{"compound": "YMn6Si6", "space_group": "P6/mmm", "method": "DFT-r2SCAN", "nearest-neighbour spacing d(Si–Si) [angstrom]": 2.37, "distance between the nearest manganese and silicon atoms [angstrom]": 2.44, "distance between the nearest yttrium and silicon atoms [angstrom]": 2.76}
{"compound": "Y4Pd5Pt", "space_group": "C2/m", "method": "DFT-r2SCAN", "distance between the nearest yttrium and palladium atoms [angstrom]": 2.76, "nearest-neighbour spacing d(Pd–Pd) [angstrom]": 2.82, "distance between the nearest palladium and platinum atoms [angstrom]": 2.82}
{"compound": "Cs2HgCoCl6", "space_group": "Fm-3m", "method": "r2SCAN+U+rVV10", "distance between the nearest cobalt and chlorine atoms [angstrom]": 2.46, "distance between the nearest mercury and chlorine atoms [angstrom]": 2.66, "distance between the nearest cesium and chlorine atoms [angstrom]": 3.62}
{"compound": "Li2CuP4O12", "space_group": "P-1", "method": "r2SCAN+U", "distance between the nearest phosphorus and oxygen atoms [angstrom]": 1.47, "distance between the nearest copper and oxygen atoms [angstrom]": 1.92, "distance between the nearest lithium and oxygen atoms [angstrom]": 1.95}
{"compound": "lithium tetrathioantimonate (Li3SbS4)", "space_group": "I-42m", "method": "DFT-r2SCAN", "distance between the nearest antimony and sulfur atoms [angstrom]": 2.35, "distance between the nearest lithium and sulfur atoms [angstrom]": 2.42}
{"compound": "Na2HgCdF8", "space_group": "P-1", "method": "DFT-r2SCAN", "distance between the nearest mercury and fluorine atoms [angstrom]": 2.04, "distance between the nearest cadmium and fluorine atoms [angstrom]": 2.10, "distance between the nearest sodium and fluorine atoms [angstrom]": 2.31}
{"compound": "MgMn5I12", "space_group": "C2/m", "method": "r2SCAN+U+rVV10", "distance between the nearest magnesium and iodine atoms [angstrom]": 2.92, "distance between the nearest manganese and iodine atoms [angstrom]": 2.92}
{"compound": "Cs3BiU2Se9", "space_group": "P-3m1", "method": "r2SCAN+rVV10", "distance between the nearest uranium and selenium atoms [angstrom]": 2.62, "distance between the nearest bismuth and selenium atoms [angstrom]": 2.86, "distance between the nearest cesium and selenium atoms [angstrom]": 3.81}
{"compound": "Rb3Ge2TaO8", "space_group": "P-3m1", "method": "DFT-r2SCAN", "distance between the nearest germanium and oxygen atoms [angstrom]": 1.69, "distance between the nearest tantalum and oxygen atoms [angstrom]": 1.97, "distance between the nearest rubidium and oxygen atoms [angstrom]": 2.66}
{"compound": "Ti2NiPt2CuZn2", "space_group": "P-4m2", "method": "DFT-r2SCAN", "distance between the nearest titanium and nickel atoms [angstrom]": 2.61, "distance between the nearest titanium and platinum atoms [angstrom]": 2.61, "distance between the nearest copper and zinc atoms [angstrom]": 2.62, "distance between the nearest platinum and zinc atoms [angstrom]": 2.62}
{"compound": "NdAgSn", "space_group": "P63mc", "method": "DFT-r2SCAN", "distance between the nearest silver and tin atoms [angstrom]": 2.84, "distance between the nearest neodymium and silver atoms [angstrom]": 3.14}
{"compound": "Sc2AuSn", "space_group": "P21/m", "method": "DFT-r2SCAN", "distance between the nearest scandium and gold atoms [angstrom]": 2.81, "distance between the nearest gold and tin atoms [angstrom]": 2.88}
{"compound": "NiRuRhPt", "space_group": "I-4m2", "method": "DFT-r2SCAN", "distance between the nearest nickel and ruthenium atoms [angstrom]": 2.65, "distance between the nearest rhodium and platinum atoms [angstrom]": 2.65}
{"compound": "Rb3NpSn2Te6", "space_group": "C2/m", "method": "r2SCAN+rVV10", "distance between the nearest neptunium and tellurium atoms [angstrom]": 3.06, "distance between the nearest tin and tellurium atoms [angstrom]": 3.13, "distance between the nearest rubidium and tellurium atoms [angstrom]": 3.62}
{"compound": "Cd(BF4)Br", "space_group": "C2/m", "method": "r2SCAN+rVV10", "distance between the nearest boron and fluorine atoms [angstrom]": 1.39, "distance between the nearest cadmium and fluorine atoms [angstrom]": 2.19, "distance between the nearest cadmium and bromine atoms [angstrom]": 2.56}
{"compound": "Ba6RhPt2", "space_group": "Pnnm", "method": "DFT-r2SCAN", "distance between the nearest barium and rhodium atoms [angstrom]": 3.01, "distance between the nearest barium and platinum atoms [angstrom]": 3.15}
{"compound": "TiVMoZn", "space_group": "P4mm", "method": "DFT-r2SCAN", "distance between the nearest vanadium and molybdenum atoms [angstrom]": 2.61, "distance between the nearest vanadium and zinc atoms [angstrom]": 2.69, "distance between the nearest titanium and molybdenum atoms [angstrom]": 2.70}
{"compound": "La7Sn", "space_group": "Fm-3m", "method": "DFT-r2SCAN", "nearest-neighbour spacing d(La–La) [angstrom]": 3.63, "distance between the nearest lanthanum and tin atoms [angstrom]": 3.63}
{"compound": "Zr2AuZn", "space_group": "P4/mmm", "method": "DFT-r2SCAN", "distance between the nearest zirconium and zinc atoms [angstrom]": 2.90, "distance between the nearest zirconium and gold atoms [angstrom]": 2.99}
{"compound": "C12H8Cl2N2O2Os", "space_group": "Pc", "method": "r2SCAN+rVV10", "distance between the nearest hydrogen and carbon atoms [angstrom]": 1.08, "distance between the nearest carbon and oxygen atoms [angstrom]": 1.15, "distance between the nearest nitrogen and carbon atoms [angstrom]": 1.34, "distance between the nearest osmium and carbon atoms [angstrom]": 1.86, "distance between the nearest osmium and chlorine atoms [angstrom]": 2.41}
{"compound": "Mg2TaPd3Sb3", "space_group": "Cc", "method": "DFT-r2SCAN", "distance between the nearest tantalum and palladium atoms [angstrom]": 2.61, "distance between the nearest palladium and antimony atoms [angstrom]": 2.68, "distance between the nearest magnesium and palladium atoms [angstrom]": 2.73}
{"compound": "VS4At", "space_group": "P-1", "method": "r2SCAN+rVV10", "nearest-neighbour spacing d(S–S) [angstrom]": 2.04, "distance between the nearest vanadium and sulfur atoms [angstrom]": 2.40, "nearest-neighbour spacing d(At–At) [angstrom]": 3.14}
{"compound": "CeSc3Ru3", "space_group": "R3m", "method": "DFT-r2SCAN", "distance between the nearest cerium and ruthenium atoms [angstrom]": 2.52, "distance between the nearest scandium and ruthenium atoms [angstrom]": 2.69}
{"compound": "Y2CoAl3", "space_group": "P63/mmc", "method": "DFT-r2SCAN", "distance between the nearest cobalt and aluminum atoms [angstrom]": 2.67, "distance between the nearest yttrium and aluminum atoms [angstrom]": 3.13}
{"compound": "As4O5Cl2", "space_group": "P21/c", "method": "r2SCAN+rVV10", "distance between the nearest arsenic and oxygen atoms [angstrom]": 1.75, "distance between the nearest arsenic and chlorine atoms [angstrom]": 2.28}
{"compound": "Tb2ErIn3Te6", "space_group": "C2/m", "method": "r2SCAN+rVV10", "distance between the nearest erbium and tellurium atoms [angstrom]": 3.06, "distance between the nearest terbium and tellurium atoms [angstrom]": 3.09, "distance between the nearest indium and tellurium atoms [angstrom]": 3.36}
{"compound": "Zn5Ga3", "space_group": "I-4m2", "method": "DFT-r2SCAN", "distance between the nearest zinc and gallium atoms [angstrom]": 2.75, "nearest-neighbour spacing d(Zn–Zn) [angstrom]": 2.76}
{"compound": "Sm3Ir", "space_group": "Pnma", "method": "DFT-r2SCAN", "distance between the nearest samarium and iridium atoms [angstrom]": 2.80}
{"compound": "Ti2TaPt3", "space_group": "Imma", "method": "DFT-r2SCAN", "nearest-neighbour spacing d(Ta–Ta) [angstrom]": 2.77, "distance between the nearest titanium and platinum atoms [angstrom]": 2.78}
{"compound": "K2AgNiCl6", "space_group": "I4/m", "method": "r2SCAN+U", "distance between the nearest nickel and chlorine atoms [angstrom]": 2.35, "distance between the nearest silver and chlorine atoms [angstrom]": 2.47, "distance between the nearest potassium and chlorine atoms [angstrom]": 3.23}
{"compound": "Cs2HAsO4·2H2O", "space_group": "P21/c", "method": "DFT-r2SCAN", "distance between the nearest hydrogen and oxygen atoms [angstrom]": 0.98, "distance between the nearest arsenic and oxygen atoms [angstrom]": 1.68, "distance between the nearest cesium and oxygen atoms [angstrom]": 2.98}
{"compound": "K2SiTe3O12", "space_group": "R-3m", "method": "DFT-r2SCAN", "distance between the nearest silicon and oxygen atoms [angstrom]": 1.78, "distance between the nearest tellurium and oxygen atoms [angstrom]": 1.86, "distance between the nearest potassium and oxygen atoms [angstrom]": 2.98}